First-principles data

Q: What does r2SCAN give for a Zn atom (bonded to 5 O; 3.71 Å from the defect) at an O vacancy holding two H (charge +2; as one H on metal and a hydroxyl; the missing O was bonded to 2 In and 2 Zn; nearest metals Zn at 1.9 Å, In at 2.0 Å, In at 2.3 Å, Zn at 3.0 Å and Zn at 3.5 Å) in amorphous InZnO_x (In/Zn = 1/2) (remark: such values missed their lab check; a learned potential made the glass)?
A: The quadrupole coupling C_Q of ⁶⁷Zn is 18.9 MHz and the field-gradient asymmetry η is 0.76.

Task: estimate the r²SCAN with semicore states result for an O atom (bonded to 3 Ga at 1.87 to 1.89 Å) in Ga2O3 with an amorphous structure (pristine, quenched model 1) (remark: such values missed their lab check; a learned potential made the glass).
Answer: quadrupole coupling C_Q of ¹⁷O 6.40 MHz

Q: What does r²SCAN-D4//ωB97X-D3(BJ) give for the gas-phase ion-pair formation e⁻ + GeH3(NHtBu) → GeH3⁻ + NHtBu⁺ (rearranged) + e⁻ (remark: not checked against measurements)?
A: The thermochemical threshold energy at 0 K is 6.49 eV.

Q: What does DD-PBE0 give for interstitial O in amorphous In-Ga-Zn oxide (In:Ga:Zn = 1:1:4) (at a site where it rests at charge 0 as a peroxide ion, with O bonded to Zn at 2.02 Å, Zn at 2.06 Å, In at 2.62 Å, and O bonded to Zn at 2.03 Å, Zn at 2.05 Å, Zn at 2.10 Å, Fermi level at the conduction band minimum, against ½O2) (remark: a learned potential made the glass; not checked against measurements, and a related check on crystals missed; one site in one model)?
A: The formation energy (charge 0) is 0.75 eV and the formation energy (charge -2) is -1.42 eV.

Task: estimate the transition-state theory on r²SCAN+rVV10 result for tricarbonyl(trimethylenemethane)ruthenium adsorbed on a full inhibitor layer of acetylacetone (enol) (bound by Hacac → C5H7O2* + H*; 2.6 per nm²), less one molecule per cell, on bare C54-TiSi2(001) slab (1.57 nm² slab cell, gas phase at 10 Pa) (remark: not checked against measurements; the slab has a lower form; with estimated vibrations).
Answer: log10 of the equilibrium fractional coverage by the intact molecule, ignoring reactions (250 °C) -0.2

Q: What does HSE06 give for Zr_W–V_Se complex in free-standing monolayer 2H-WSe2 (remark: such sites, shapes and spins missed their lab check)?
A: The Bader charge of the Zr atom (charge -1) is 1.71 e, the net spin moment (charge -2) is 0.0 μB, the distance from the Zr atom to its nearest neighbour, Se (charge -2) is 2.63 Å and the Bader charge of the Zr atom (charge -2) is 1.72 e.

Task: estimate the r2SCAN result for a-InGaZnO (In:Ga:Zn = 3:1:1) with one O atom replaced by N (O site with bonds of 1.86 Å to Ga, 2.06 Å to Zn, and 2.34 and 2.48 Å to In before substitution) (remark: a learned potential made the glass; not checked against measurements, and a related check on crystals missed; a single hole may be bound too weakly; one site in one model).
Answer: effective correlation energy U -0.19 eV

Q: What does LDA give for a 4-layer stack of GaS in AbbA BccB CaaC AbbA stacking (atomic planes listed from the bottom, A/B/C for anions and a/b/c for cations) (remark: not checked against measurements)?
A: The valence band maximum relative to the vacuum above is -5.834 eV and the conduction band minimum relative to the vacuum above is -4.239 eV.

Q: What does HSE06 ΔSCF on r²SCAN geometries give for a Ga atom (neighbours O at 1.83, 1.89, 1.91, 1.99 and 2.17 Å; nearest metal Zn at 2.86 Å) in a-In–Ga–Zn–O with cation ratio In:Ga:Zn = 4:2:3 (pristine, quenched model 2) (remark: not checked against measurements; a learned potential made the glass)?
A: The core-level Ga 2p binding-energy shift (relative to its element's mean in the defect-free film) is 0.07 eV.

Q: What does r²SCAN+rVV10 give for a shorted capacitor of tetragonal (P4mm) BaTiO3 (001) between RuO2-ended SrRuO3(001) electrodes (17 cation planes thick, ending in BaO, cubic perovskite SrRuO3 strained to fit the film, abrupt single-domain model, with La in place of all the outermost cations at its top interface, polarized away from the top interface, reached by spontaneous reversal from the opposite polarity, planes counted from the interface that the polarization points away from) (remark: not checked against measurements)?
A: The out-of-plane polar cation-anion offset in cation plane 1 is -0.09 Å, the out-of-plane polar cation-anion offset in cation plane 2 is 0.14 Å, the out-of-plane polar cation-anion offset in cation plane 3 is 0.13 Å, the out-of-plane polar cation-anion offset in cation plane 4 is 0.12 Å, the out-of-plane polar cation-anion offset in cation plane 5 is 0.12 Å and the out-of-plane polar cation-anion offset in cation plane 6 is 0.13 Å.

Q: What does PBEsol ΔSCF on r²SCAN+rVV10 geometries give for a C atom (bonded to 3 H and Pt, and to Ru of the surface) of intact adsorbed Pt(MeCp)Me3 on bare, unpassivated (110) RuAl (surface coverage 1.00 nm⁻²) (remark: not checked against measurements; partly dissociated, with a bond stretched by over 18%; at best metastable, as a reacted form is lower)?
A: The core-level C 1s binding-energy shift (relative to C bonded to 3 H and Pt in gaseous Pt(MeCp)Me3, after adding the adsorbate-free surface's work function) is -0.69 eV.

Q: What does transition-state theory on rev-vdW-DF2//r²SCAN+rVV10 give for butyl(dimethylamino)dimethylsilane adsorbed on pristine (100) surface of TiN (1.16 nm² slab cell, gas phase at 10 Pa) (remark: not checked against measurements; crowded by its periodic images)?
A: The log10 of the equilibrium fractional coverage by the intact molecule, ignoring reactions (250 °C) is -5.1.

Task: estimate the RPBE//rev-vdW-DF2 result for the dissociation of adsorbed Al(N(CH3)2)F2 into adsorbed Al(N(CH3)2)F and F on Al/Ir-terminated IrAl(110).
Answer: activation barrier from the adsorbed reactant 0.81 eV and energy of the transition state relative to the gas-phase reactant -0.66 eV

Q: What does PBE0-D3(BJ)//ωB97X-D3(BJ) give for gaseous Co(SiCl3)(CO)2 (name: dicarbonyl(trichlorosilyl)cobalt) (remark: a ground state's spin is unsure)?
A: The electronic energy of the singlet relative to the triplet is 0.01 eV.

Q: What does HSE06 + one-dimensional multiphonon theory give for Te replacing O (TeO) in monoclinic hafnia [P2_1/c] (O site, CN = 3 (Hf), d_avg = 2.08 Å, M = 0 μB (q = 0), 1 μB (q = -1)) (remark: from an extrapolated curve; near or past the s-wave limit, so it only shows fast capture; such values missed their lab check badly, and real capture can be far faster)?
A: The direct multiphonon capture cross-section at 300 K (electron capture at charge 0) is 1.2e-14 cm², the direct multiphonon capture cross-section at 150 K (electron capture at charge 0) is 1.3e-14 cm², the direct multiphonon capture cross-section at 450 K (electron capture at charge 0) is 1.2e-14 cm², the direct multiphonon capture coefficient at 300 K (electron capture at charge 0) is 1.2e-07 cm³/s and the activation energy of the capture cross-section near 300 K (electron capture at charge 0) is 0.00 eV.

Q: What does scalar-relativistic r²SCAN give for the isolated neutral Na–Te diatomic system (lowest state found, repulsive part of V(R), classical collision of moving Na with stationary Te, lab-frame projectile energy) (remark: not checked against measurements)?
A: The nuclear stopping cross section (at 118 eV) is 111 eV Å², the nuclear stopping cross section (at 354 eV) is 202 eV Å² and the nuclear stopping cross section (at 1180 eV) is 334 eV Å².

Q: What does r2SCAN give for orthorhombic SrPd4B [Pnma] (at the r2SCAN equilibrium geometry, lattice constants ordered b < a < c)?
A: The product ρλ of resistivity and mean free path (constant mean free path, along a) is 15.6 ×10⁻¹⁶ Ω m², the product ρλ of resistivity and mean free path (constant mean free path, along b) is 28.2 ×10⁻¹⁶ Ω m², the product ρλ of resistivity and mean free path (constant mean free path, along c) is 41.9 ×10⁻¹⁶ Ω m² and the product ρλ of resistivity and mean free path (constant mean free path, from the conductivity's mean over directions) is 24.3 ×10⁻¹⁶ Ω m².

Task: estimate the PBEsol + harmonic transition-state theory on rescaled r²SCAN geometries and vibrations result for Cl(i) migration in trigonal ditantalum nitride [P-31m] (at rest Cl takes a site of N and pushes that atom out, in the fastest direction, within the (001) plane, under 1 bar of Cl2, as if the solution stayed dilute and no compound formed) (remark: not checked against measurements; the lowest interstitial has a host atom off its site, which may take a high barrier to reach; the small cell strains the saddle, raising its energy; reaching this path from the most stable site may cost more).
Answer: log10 of the permeability in atoms/(m s) (100 °C) -60.1, log10 of the permeability in atoms/(m s) (400 °C) -25.9 and log10 of the permeability in atoms/(m s) (800 °C) -9.9

Task: estimate the r2SCAN result for a-InGaZnO (In:Ga:Zn = 1:1:2) with one O atom replaced by N (charge 0, with N bonded to Zn at 2.03 Å, Zn at 2.10 Å, In at 2.22 Å, In at 2.27 Å) (remark: a learned potential made the glass).
Answer: Bader charge of that N -1.18 e

Q: What does HSE06 (partly with r²SCAN force constants) + T-matrix and Boltzmann transport give for Ag replacing Si (AgSi) in 4H-silicon carbide (polytype 4H, site Si(h), charge state 0, 3 unpaired e⁻, avg. over directions) (remark: the same calculation in r2SCAN missed its lab check; leaves out scattering by the defect's spin or reorientation; rough, as it's largely extrapolated to long waves; from a small supercell, whose images affect the defect strongly)?
A: The lattice thermal conductivity at 300 K (1e21 defects/cm³) is 53.3 W/(m K).

Task: estimate the HSE06//r²SCAN+rVV10 result for the reaction NH2(surface) + HCl(g) → Cl(surface) + NH3(g) on rearranged form of α-cristobalite SiO2(101) with NH2, after replacing 2.5 NH2 per nm² by Cl (1.63 nm² surface cell) (remark: not checked against measurements; the surface is metastable, as it has a lower form).
Answer: mean reaction energy (from zero up to this coverage) -0.30 eV and mean reaction energy (from 1.2 per nm² up to this coverage) -0.28 eV

Q: What does DD-RSH-CAM give for Li replacing Zr (LiZr) in monoclinic zirconium dioxide [P2_1/c]?
A: The distance from the Li atom to its nearest neighbour, O (charge +1) is 1.91 Å, the displacement of the Li atom from the lattice site (charge +1) is 0.77 Å, the distance from the Li atom to its nearest neighbour, O (charge 0) is 1.91 Å, the displacement of the Li atom from the lattice site (charge 0) is 0.60 Å, the distance from the Li atom to its nearest neighbour, O (charge -3) is 1.95 Å and the displacement of the Li atom from the lattice site (charge -3) is 0.26 Å.

Task: estimate the HSE06 on r²SCAN geometries result for an O atom (bonded to 1 In and 2 Zn; 3.00 Å from the defect) at interstitial H (charge -1; as a hydroxyl; nearest metals Zn at 2.4 Å, Zn at 2.4 Å, Zn at 2.6 Å, In at 2.9 Å and In at 3.0 Å) in a-In–Ga–Zn–O with cation ratio In:Ga:Zn = 2:1:2 (remark: such values missed their lab check; a learned potential made the glass; it may ionize in a larger cell; metals trap two of the electrons, and in HSE06 such forms are almost never as stable as charge +1; includes a lasting rearrangement of the glass).
Answer: quadrupole coupling C_Q of ¹⁷O 5.14 MHz

Q: What does CCSD(T)//ωB97X-D3(BJ) give for the splitting of a free SnCl3(NH2) molecule into neutral SnCl2(NH2) and Cl fragments (remark: not checked against measurements)?
A: The bond dissociation energy at 0 K is 3.64 eV.